First-principles data

ordered Ta$_{0.5}$Nb$_{0.5}$P in Imm2, #44, +4.5% uniaxial deformation along [010]; r2SCAN; first-shell P bond distance (max.) 2.566 angstrom; average Poisson strain -1.373 %
Pt$_2$ZnCdF$_{12}$ in P$\bar{1}$, #2, (001)-plane biaxial strain: -4.5%, cell clamped out of plane; PBE; energy relative to the unstrained structure 16.29 meV per atom; average in-plane stress (tensile positive) -4.207 GPa